Simulation summary

HSE06 predicts that GeLi2Se4Sr in I-42m has a theoretical minimum direct band gap of 2.22 eV and a theoretical band gap in the presence of spin-orbit coupling of 2.21 eV.